Computed values

compound, symmetry, theory, result, experiment
CsPr2LuI2O12, #147, r2SCAN0, D_calc 5.87 g/cc; E_hull (compound itself excluded from the hull) 30 meV per atom, -
lithium magnesium hafnium nitride (Li3MgHf12N16), #229, r²SCAN, D_calc 11.27 g/cc; E_hull (compound itself excluded from the hull) 12 meV per atom; cohesion energy 6.80 eV per atom; DOS at EF 0.11 per eV per atom, -
CaHf5TiTaCo7Sb7As, #160, GGA-PBEsol, D_calc 9.82 g/cc, -
calcium zirconate, #167, r2SCAN+rVV10, D_calc 4.56 g/cc; E_hull (compound itself excluded from the hull) 38 meV per atom; cohesion energy 6.96 eV per atom, "CaZrO3 (perovskite type, Pnma): density 4.621 g/cm³ (X-ray cell volume)"
SrSi(BO3)2, #148, r²SCAN, D_calc 3.81 g/cc; E_hull (compound itself excluded from the hull) 82 meV per atom; cohesion energy 6.45 eV per atom, -
Eu2FeH6, Fm-3m, r²SCAN, D_calc 6.34 g/cc; E_hull (compound itself excluded from the hull) -118 meV per atom; cohesion energy 3.14 eV per atom, -
copper cobalt rhodium oxide (Cu3CoRh2O6), #164, r2SCAN+U, D_calc 6.88 g/cc; E_hull (compound itself excluded from the hull) 29 meV per atom, -
Sc-Ir-In compound Sc3Ir4In, #229, r²SCAN, D_calc 12.81 g/cc; E_hull (compound itself excluded from the hull) 3 meV per atom; cohesion energy 6.30 eV per atom; DOS at EF 0.11 per eV per atom, -